Simulation summary

B3LYP-D4/C-PCM with 12 explicit outer waters predicts that aqueous [Pb(HO2)3]⁻ (trigonal pyramidal, singlet, ligand bound by 3 O, protonated at O ×3; ligand, in any protonation state: peroxide) has a mean bond length from Pb to the ligand's O of 2.368 Å, a number of hydrogen bonds donated to the outer waters of 2 and a number of hydrogen bonds accepted from the outer waters of 9.